tetragonal AlAs2GaNi10 in I4/mmm, #139 / DFT-LDA (remark: doubtful: it includes the strain energy of another functional's geometry) / energy of mixing from Ni5GaAs and Ni5AlAs in the P4/mmm structure 0.882 meV/atom